an O vacancy near the interface of HfSiO4 on Si(001), 7.1 Å into the amorphous HfSiO4 from interface 1, the upper (001) face of Si against HfSiO4, total charge 0, reaction: the O vacancy + H2 → 2 H on its cations / hybrid DFT (HSE06) (remark: one path at one site in one model; not checked against measurements) / initial-state energy relative to the isolated neutral site and gas-phase H2 -0.16 eV / transition-state energy relative to the isolated neutral site and gas-phase H2 0.52 eV / ΔE_FS vs. neutral site + H2(g) -0.63 eV
an O vacancy near the interface of amorphous SiO2 on amorphous InGaZnO4 (model 2), 0.5 Å into the amorphous InGaZnO4 from interface 2, total charge 0, reaction: the O vacancy + H2 → 2 H on its cations / HISS (remark: one path at one site in one model; not checked against measurements) / initial-state energy relative to the isolated neutral site and gas-phase H2 0.40 eV / transition-state energy relative to the isolated neutral site and gas-phase H2 1.67 eV / ΔE_FS vs. neutral site + H2(g) -0.57 eV
O-vacancy defect near the Al2O3–In0.5Ga0.5As(001) (cation-terminated) interface, 1.0 Å into the amorphous Al2O3 from interface 1, the upper cation-terminated (001) face of In0.5Ga0.5As against Al2O3, total charge 0, reaction: the O vacancy + H2 → 2 H on its cations / hybrid DFT (HSE06) (remark: one path at one site in one model; not checked against measurements) / initial-state energy relative to the isolated neutral site and gas-phase H2 0.61 eV / transition-state energy relative to the isolated neutral site and gas-phase H2 0.99 eV / ΔE_FS vs. neutral site + H2(g) -0.71 eV
O-vacancy defect near the interface between HfO2 and Si(001), 1.0 Å into the amorphous HfO2 from interface 2, the lower (001) face of Si against HfO2, total charge 0, reaction: the O vacancy + H2 → 2 H on its cations / RPBE (remark: one path at one site in one model; the H2 is bound to the site; may include a change elsewhere in the stack; not checked against measurements) / initial-state energy relative to the isolated neutral site and gas-phase H2 1.02 eV / transition-state energy relative to the isolated neutral site and gas-phase H2 1.10 eV / ΔE_FS vs. neutral site + H2(g) 0.03 eV
V_O near the SiO2/Al0.25Ga0.75N interface on the polar faces of Al0.25Ga0.75N, 3.0 Å into the amorphous SiO2 from interface 1, the metal face, (0001), of Al0.25Ga0.75N against SiO2, total charge 0, reaction: Si-Si + H2 → Si-H + H-Si / RPBE (remark: one path at one site in one model; not checked against measurements) / initial-state energy relative to the isolated neutral site and gas-phase H2 0.86 eV / transition-state energy relative to the isolated neutral site and gas-phase H2 1.54 eV / ΔE_FS vs. neutral site + H2(g) -0.02 eV
regular Ge-O bond near the Al2O3/Ge(001) interface, 0.1 Å into the amorphous Al2O3 from interface 1, the upper (001) face of Ge against Al2O3, total charge 0, reaction: Ge-O + H2 → Ge-H + H-O / r2SCAN+rVV10 (remark: one path at one site in one model; not checked against measurements) / initial-state energy relative to the isolated neutral site and gas-phase H2 -0.02 eV / transition-state energy relative to the isolated neutral site and gas-phase H2 0.76 eV / ΔE_FS vs. neutral site + H2(g) 0.20 eV
an O vacancy near the interface of SiO2 on the polar faces of 4H-SiC (model 3), 0.6 Å into the amorphous SiO2 from interface 1, the Si face, (0001), of 4H-SiC against SiO2, total charge 0, reaction: Si-Si + H2 → Si-H + H-Si / DFT (r2SCAN) (remark: one path at one site in one model; not checked against measurements) / initial-state energy relative to the isolated neutral site and gas-phase H2 -0.04 eV / transition-state energy relative to the isolated neutral site and gas-phase H2 2.59 eV / ΔE_FS vs. neutral site + H2(g) 1.30 eV
O-vacancy defect near the interface between Al2SiO5 and GaN(0001), 5.0 Å into the amorphous Al2SiO5 from interface 1, the Ga face, (0001), of GaN against Al2SiO5, total charge 0, reaction: the O vacancy + H2 → 2 H on its cations / DFT (r2SCAN) (remark: one path at one site in one model; may include a change elsewhere in the stack; not checked against measurements) / initial-state energy relative to the isolated neutral site and gas-phase H2 0.06 eV / transition-state energy relative to the isolated neutral site and gas-phase H2 1.78 eV / ΔE_FS vs. neutral site + H2(g) -0.59 eV
interfacial O vacancy in the GeO2/Ge(001) model 2, 1.5 Å into the Ge from interface 1, total charge 0, reaction: Ge-Ge + H2 → Ge-H + H-Ge / hybrid DFT (HSE06) (remark: one path at one site in one model; not checked against measurements) / initial-state energy relative to the isolated neutral site and gas-phase H2 0.10 eV / transition-state energy relative to the isolated neutral site and gas-phase H2 2.64 eV